{"formula": "HfTaNb2S8", "sg": "C2/m", "xc": "r2SCAN+D3(BJ)", "DOS near EF (about ±0.4 eV) [states/eV per atom]": 0.358}
{"formula": "Fe₄TiZn", "sg": "F-43m, #216", "case": "point defect V_Fe⁰, 24-atom supercell", "xc": "DFT-r2SCAN", "remark": "doubtful", "DOS near EF (about ±0.4 eV) [states/eV per atom]": 0.701, "spin polarisation in the vicinity of the Fermi level [%]": -43.31, "total magnetic moment per cell [μB]": 29.44, "highest spin magnetic moment among all atomic sites [μB]": 2.670}
{"formula": "AuPb₃", "sg": "I-42m, #121", "case": "point defect Si_Pb (2-fold site), dopant: Si, 8.33%", "xc": "DFT-PBEsol", "DOS near EF (about ±0.4 eV) [states/eV per atom]": 0.456}
{"formula": "Nb₁₄SnZn", "sg": "P4/mmm, #123", "case": "point defect V_Nb⁰ (site 5 of 5), 32-atom supercell", "xc": "DFT-HSE06", "DOS near EF (about ±0.4 eV) [states/eV per atom]": 0.838}
{"formula": "Ba₂Ir₂SiSn", "sg": "P4mm, #99", "xc": "DFT-r2SCAN", "DOS near EF (about ±0.4 eV) [states/eV per atom]": 0.547}
{"formula": "BNi", "sg": "Cmcm, #63", "xc": "HSEsol", "DOS near EF (about ±0.4 eV) [states/eV per atom]": 0.185}
{"formula": "Au₇In₆Sb₂", "sg": "P-3m1, #164", "case": "point defect V_In⁰ (site 3 of 3), 45-atom supercell", "xc": "DFT-HSE06", "DOS near EF (about ±0.4 eV) [states/eV per atom]": 0.338}
{"formula": "GeSc₂Se", "sg": "R-3m, #166", "case": "point defect Bᵢ⁰, 28-atom supercell", "xc": "DFT-HSE06", "DOS near EF (about ±0.4 eV) [states/eV per atom]": 0.170}
{"formula": "GeN₂Zr₃", "sg": "P6₃/mmc, #194", "case": "point defect V_Ge⁰, 36-atom supercell", "xc": "DFT-PBEsol", "DOS near EF (about ±0.4 eV) [states/eV per atom]": 0.400}
{"formula": "AlGeSc", "sg": "P4/nmm, #129", "case": "point defect Ta_Sc, 1 of 8 replaced", "xc": "revTPSS", "DOS near EF (about ±0.4 eV) [states/eV per atom]": 0.454}
{"formula": "C₃N₄Nb₄W₃", "sg": "P3m1, #156", "case": "point defect Zr_W (site 3 of 3), dopant: Zr, 8.33%", "xc": "OFR2", "DOS near EF (about ±0.4 eV) [states/eV per atom]": 0.233}
{"formula": "Ti2Ru3Ga", "sg": "P-3m1", "xc": "rev-vdW-DF2", "DOS near EF (about ±0.4 eV) [states/eV per atom]": 0.583}
{"formula": "Nb₂Si₆W", "sg": "C222, #21", "case": "point defect Nb_W⁰, 36-atom supercell", "xc": "DFT-r2SCAN", "DOS near EF (about ±0.4 eV) [states/eV per atom]": 0.291}
{"formula": "Al₄NbZr", "sg": "F-43m, #216", "case": "point defect V_Al⁰, 24-atom supercell", "xc": "DFT-HSE06", "DOS near EF (about ±0.4 eV) [states/eV per atom]": 0.228}
{"formula": "RhCu", "sg": "I41/amd", "case": "neutral Cu-on-Rh antisite, 32-atom cell", "xc": "rVV10", "DOS near EF (about ±0.4 eV) [states/eV per atom]": 1.150}
{"formula": "Rh₅RuY₆", "sg": "Cmmm, #65", "case": "point defect Ru_Y⁰ (next to 6 Rh and 2 Ru), 36-atom supercell", "xc": "r2SCAN+SOC", "DOS near EF (about ±0.4 eV) [states/eV per atom]": 0.551}
{"formula": "Al₂Co₂Cu", "sg": "Fmmm, #69", "xc": "DFT-r2SCAN", "DOS near EF (about ±0.4 eV) [states/eV per atom]": 0.594, "spin polarisation in the vicinity of the Fermi level [%]": -53.32, "highest spin magnetic moment among all atomic sites [μB]": 1.497}
{"formula": "SrSi2", "sg": "R-3m", "case": "neutral Si vacancy (site 1 of 2), 24-atom cell", "xc": "DFT-PBEsol", "DOS near EF (about ±0.4 eV) [states/eV per atom]": 0.280}
{"formula": "Sc₄Si₃", "sg": "I-43d, #220", "xc": "r2SCAN+SOC", "DOS near EF (about ±0.4 eV) [states/eV per atom]": 0.459}
{"formula": "C₃Ta₄Zr", "sg": "P6₃/mmc, #194", "case": "point defect Ge_C (site 1 of 2), dopant: Ge, 5.56%", "xc": "rSCAN", "DOS near EF (about ±0.4 eV) [states/eV per atom]": 0.476}
{"formula": "N₃Nb₂Ti", "sg": "P-6m2, #187", "case": "point defect V_Ti⁰, 48-atom supercell", "xc": "DFT-HSE06", "DOS near EF (about ±0.4 eV) [states/eV per atom]": 0.224}
{"formula": "AsGa₂InN₂", "sg": "P3m1, #156", "xc": "DFT-r2SCAN", "DOS near EF (about ±0.4 eV) [states/eV per atom]": 0.074}
{"formula": "BaAuAl6", "sg": "P4/mmm", "case": "Sn substituting for Al (5-fold site), 1 in 24", "xc": "MS1", "DOS near EF (about ±0.4 eV) [states/eV per atom]": 0.256}
{"formula": "Ge₂PdZr₂", "sg": "C2/m, #12", "case": "point defect Sn_Ge (next to 1 Ge, 3 Pd and 5 Zr), 1 of 12 replaced", "xc": "DFT-PBEsol", "DOS near EF (about ±0.4 eV) [states/eV per atom]": 0.509}
{"formula": "Ba₇Bi₃O₂", "sg": "I4/mmm, #139", "xc": "DFT-r2SCAN", "DOS near EF (about ±0.4 eV) [states/eV per atom]": 0.458}
{"formula": "GdIn", "sg": "R-3m, #166", "xc": "HSE03", "DOS near EF (about ±0.4 eV) [states/eV per atom]": 0.578, "spin polarisation in the vicinity of the Fermi level [%]": 18.25, "highest spin magnetic moment among all atomic sites [μB]": 7.201}
{"formula": "Fe₂InZr₂", "sg": "P4/mbm, #127", "case": "point defect W_Zr, 1 of 12 replaced", "xc": "DFT-r2SCAN", "DOS near EF (about ±0.4 eV) [states/eV per atom]": 0.696, "spin polarisation in the vicinity of the Fermi level [%]": -10.64, "total magnetic moment per cell [μB]": 19.54, "highest spin magnetic moment among all atomic sites [μB]": 2.218}
{"formula": "Al₃VZr₂", "sg": "R-3m, #166", "case": "point defect Al_Zr⁰, 24-atom supercell", "xc": "DFT-r2SCAN", "DOS near EF (about ±0.4 eV) [states/eV per atom]": 0.728}
{"formula": "Mo₈TaW₂", "sg": "C2/m, #12", "xc": "DFT-PBEsol", "DOS near EF (about ±0.4 eV) [states/eV per atom]": 0.552, "polycrystalline shear modulus in the Voigt-Reuss-Hill approximation [GPa]": 133.6, "Young's modulus (Voigt–Reuss–Hill average) [GPa]": 346.1, "Poisson's ratio νH in the Hill approximation": 0.296, "aggregate compressional wave velocity VP [km/s]": 6.008, "polycrystalline transverse sound velocity [km/s]": 3.235}
{"formula": "AlBaGe", "sg": "P-6m2, #187", "case": "point defect V_Ba⁰, 24-atom supercell", "xc": "AM05", "DOS near EF (about ±0.4 eV) [states/eV per atom]": 0.482}
{"formula": "AgAu₃", "sg": "I4/mmm, #139", "case": "point defect In_Au (site 1 of 2), 1 of 24 replaced", "xc": "DFT-PBEsol", "DOS near EF (about ±0.4 eV) [states/eV per atom]": 0.289}
{"formula": "Pd₄YZn₈", "sg": "C2/m, #12", "case": "point defect V_Zn⁰ (site 1 of 4), 26-atom supercell", "xc": "SG4", "DOS near EF (about ±0.4 eV) [states/eV per atom]": 0.433}